Simulation summary

rock-salt MnO (Fm-3m), (100) surface, on: cation by r²SCAN+U -> E_ads (CO, metal/metalloid ion site) -0.26 eV, E_ads (H₂O, metal/metalloid ion site) -0.54 eV, CO adsorption energy minus H₂O adsorption energy on a metal/metalloid cation 0.28 eV
dititanium trioxide (Immm, #71), (130) surface plane, on: cation by r²SCAN+U -> E_ads (CO, metal/metalloid ion site) -0.94 eV
platinum(II) sulfate (C2/c, #15), (100) surface plane, on: cation by r²SCAN -> E_ads (CO, metal/metalloid ion site) -1.66 eV, E_ads (H₂O, metal/metalloid ion site) -0.98 eV, CO adsorption energy minus H₂O adsorption energy on a metal/metalloid cation -0.68 eV
V3O5 (P-1), (01-2) surface by r²SCAN+U -> E_ads (CO, metal/metalloid ion site) -0.75 eV